Computed values

- bare Ru(0001), reaction Hf(NMe2)4 → C8H23HfN4* + H* (by C-H scission; Hf(NMe2)4 = tetrakis(dimethylamido)hafnium) at a full inhibitor layer of bis(dimethylamino)dimethylsilane (bound by SiMe2(NMe2)2 → SiC6H17N2* + ½ H2; 1.9 per nm²), 1.57 nm² cell, gas at 10 Pa: transition-state theory on rev-vdW-DF2//r²SCAN+rVV10 (remark: not checked against measurements; the inhibitors move aside, over an unknown barrier; with estimated vibrations) Arrhenius activation energy E<sub>a</sub> with the adsorbed state as initial state, T = 250 °C 1.18 eV, log10[k(250 °C)/s⁻¹] for the adsorbed precursor state reacting -2.7, common logarithm of the rate coefficient for the reverse process (per second) at 250 °C 6.7, log10 of the reactive sticking coefficient at 250 °C -17.3
- thermally activated ALD of Mo on molybdenum (110) with a MoO<sub>2</sub>Br<sub>2</sub> half-cycle followed by the AlH<sub>3</sub>(N(CH<sub>3</sub>)<sub>3</sub>) half-cycle, doses: 10 Pa for 2 s then 100 Pa for 10 s, with 5 s purges: a mean-field microkinetic model on RPBE//rev-vdW-DF2 (worse than guessing on published processes) (remark: this model missed its lab check; saturation is unsure, as dense layers rebuild the surface; the cycles deposit an excess of the co-reactant's metal, with solid Al2O3 favoured; the co-reactant alone keeps depositing its own metal) net Mo GPC at 200 °C 0.00 atoms/nm², net Mo GPC at 300 °C 0.00 atoms/nm², net Mo GPC at 400 °C 0.00 atoms/nm²
- amorphous sp²-bonded BN, reaction B-N + HF → B-F + H-N of one molecule with one B-N bond, at one 1.48 Å bond picked for a low transition state, with the attacked B bonded to 3 N, and the leaving N to 3 B at angles of 102° and 143° to the bond: PBE0-D3(BJ) on r²SCAN+rVV10 geometries (remark: not checked against measurements; the glass is a bond-switching model) E(pre-reaction complex) − E(empty glass) − E(free molecule) -0.44 eV
- O-covered W(110) at a coverage of 4.7 O atoms/nm², starting from the clean surface, removal of one surface atom as WO2(g), 0.85 nm² surface cell: RPBE//r²SCAN+rVV10 (remark: not checked against measurements; an upper bound) minimum removal energy over the sites sampled, any ligands coming from the surface 8.28 eV
- β-gallium oxide, point defect As<sub>O</sub>, three-coordinate oxygen site bonded to two tetrahedral gallium atoms, defect charge +1, 1 × 10²⁰ defects per cm³, scattering by free carriers excluded, orientationally averaged: HSE06 (partly with r²SCAN force constants) + T-matrix and Boltzmann transport (remark: the same calculation in r2SCAN missed its lab check on dopants that give free carriers; the defect's scattering is probably a little low) lattice thermal conductivity κ<sub>L</sub> at 200 K 18.6 W/(m K), lattice thermal conductivity κ<sub>L</sub> at 400 K 9.60 W/(m K), lattice thermal conductivity κ<sub>L</sub> at 600 K 6.65 W/(m K)
- reaction Al(MeCp)(CH3)2* → Al(MeCp)(CH3)* + CH3* on Al/Sc-terminated Al3Sc(111): r²SCAN+rVV10//rev-vdW-DF2 (remark: this method puts whole depositions too far uphill) reaction energy with each species adsorbed separately -0.03 eV
- unsupported (111) nanosheet comprising 2 cationic layers of orthorhombic Pca21-HfO<sub>2</sub>, polar c axis, 45 Å² surface cell with 4 H<sub>2</sub>O adsorbed per face and 1 H⁺ moved from the P+ face to the P− face: one-shot HSE06 on r²SCAN+rVV10 orbitals and geometries (remark: this method missed its lab check; some molecules are loosely bound and turn easily; sensitive to the arrangement of H; the k-mesh can miss a band edge) ionization energy from the bulk VBM at the positive polar surface 6.88 eV, ionization energy (IE) from the bulk VBM at the face with negative polarization charge 5.86 eV
- amorphous 1:1:4 indium-gallium-zinc oxide, O atom (bonded to 1 In and 3 Zn; 2.99 Å from the defect) at an O vacancy (charge 0; the missing O was bonded to 1 Ga and 3 Zn; nearest metals Zn at 1.5 Å, Ga at 1.6 Å, Zn at 2.2 Å, Zn at 2.6 Å and Zn at 2.8 Å): LAK on r²SCAN geometries (remark: such values missed their lab check; a learned potential made the glass; includes a lasting rearrangement of the glass; the sign means little, as η is near 1) ¹⁷O QCC (C_Q) 2.07 MHz
- amorphous SiO2 with 4.1 OH per nm², N atom (in C4H12N2Sn; bonded to 2 C and Sn; accepting an H bond from O) of the adsorbed product of the step O-H* + O-Sn(NMe2)3* → (O)2Sn(NMe2)2* + HNMe2 (earlier: Sn(NMe2)4 binds at O-H and loses NMe2 as HNMe2), coverage 0.69 per nm²: r²SCAN+rVV10 (remark: one small patch, and a learned potential made the glass; the surface is metastable, as it has a lower form; the product may have lower forms) shortest N–C bond length 1.47 Å, longest N–C bond 1.48 Å, length of the N–Sn bond 2.05 Å, length of the hydrogen bond accepted from oxygen, measured between H and the acceptor 1.73 Å, z coordinate relative to the highest non-hydrogen atom of the slab without adsorbate 1.3 Å
- interstitial F in amorphous InGaZnO4, at a site where it rests at charge -1 as a fluoride ion, with F bonded to Zn at 2.16 Å, In at 2.24 Å, Fermi level at the conduction band minimum, against ½F2: r2SCAN (remark: a learned potential made the glass; not checked against measurements; one site in one model) formation energy at charge -1 -3.19 eV
- the reaction Me-amd* → CH3NC(CH3)NCH2* + H* on Al-terminated θ-CuAl2(001), Me-amd: N,N'-dimethylacetamidinate: harmonic transition-state theory on rev-vdW-DF2 (remark: this method missed its lab check on barriers) base-10 logarithm of the forward reaction rate constant in s⁻¹ at 200 °C 2.4, base-10 logarithm of the forward reaction rate constant in s⁻¹ at 300 °C 4.0, base-10 logarithm of the forward reaction rate constant in s⁻¹ at 400 °C 5.2, log10(k<sub>rev</sub>/s⁻¹) at 300 °C, per site at unit coverages 4.3
- amorphous 5:1:3 indium-gallium-zinc oxide, Zn atom (bonded to 4 O; 2.39 Å from the defect) at interstitial H (charge +1; as a hydroxyl; nearest metals Zn at 2.4 Å, In at 2.6 Å, Ga at 2.6 Å, In at 2.8 Å and In at 3.1 Å): r2SCAN (remark: not checked against measurements; a learned potential made the glass; without the cell's charged background, about 0.2 eV higher per unit of positive charge; with the core hole its sign may differ) initial-state ΔBE(Zn 1s) vs. the Zn mean in the defect-free film 0.35 eV, Zn 1s binding energy shift in the initial-state approximation, relative to the same atom without the defect 0.04 eV